r²SCAN+rVV10 predicts that the reaction SiH2Br2(g) → SiH2Br* + Br* (dissociative adsorption) at the two atoms of one dimer (bare Si and bare Si) on otherwise saturated H/Si(001)-(2×1) surface (2.36 nm² cell) has a length of the new Si-Si bond in the product of 2.33 Å and a length of the newly formed Br–Si bond in the product of 2.25 angstrom. r²SCAN+rVV10 gives the reaction SiCl2(g) → SiCl2* (addition to dangling bonds; one Si atom bonds to the bare site) at a bare Si atom on otherwise H-covered 4H-SiC(0001) (a neighbouring Si bears H, 0.98 nm² cell) a d_Si-Si (new bond, final state) of 2.45 angstrom.